First-principles data

| formula | space group | system | method | V/N [Å³ per atom] |
|---|---|---|---|---|
| Zr2Ti2CN3 | R-3m, No. 166 | biaxial ε_∥ = +1.5%, (0001) plane | GGA-PBEsol | 11.0 |
| Ge2FeVO6 | C2/c, No. 15 | - | PBE+U | 12.0 |